* β-Ga2O3 [C2/m], Pb on Ga's site, charge 0, spin 1/2, on the Ga site with 6 O at a mean 2.00 Å, about Cs symmetry, nucleus: Ga with 4 O at 1.81 to 1.85 Å, 3.44 Å from the atom with the most spin, mean of 2 alike: PBEsol on HSE06 geometries (remark: this charge is never the stable one; the isotropic part lacks core polarization) gallium-69 contact hyperfine constant 47.2 MHz, ⁶⁹Ga anisotropic hyperfine parameter b (A∥ = a + 2b) 1.86 MHz
* gallium mononitride (GaN), Au atom occupying a Ga lattice site, charge 0, spin 1, about Cs symmetry, nucleus: Ga with 4 N at 1.94 to 1.95 Å, 3.24 Å from the atom with the most spin, mean of 2 alike: PBEsol on HSE06 geometries (remark: the ground state is unsure; the isotropic part lacks core polarization) gallium-69 contact hyperfine constant -20.5 MHz, ⁶⁹Ga anisotropic hyperfine parameter b (A∥ = a + 2b) -0.70 MHz